Calculated properties

compound; symmetry; functional; remark; magnetization M [Bohr magnetons per atom]
VTaP4; C2/m, monoclinic; DFT (r2SCAN); -; 0.00
Si3C; P-4m2, tetragonal; DFT (r2SCAN); -; 0.00
Li2GeSe3; Imm2; r²SCAN+rVV10; -; 0.00
AlMoO2(OH)2; P21; r²SCAN+U; -; 0.00
TcLu6O12; R-3, rhombohedral; DFT (r2SCAN); the magnetic order is undecided; 0.05
TiPb2O6; P4_2/mnm, tetragonal; r²SCAN+U; -; 0.00
CuSmO3; Pnma, orthorhombic; r²SCAN+U; 4f moments left out; 0.00
La2LuV3O12; C2/c; DFT (r2SCAN); -; 0.00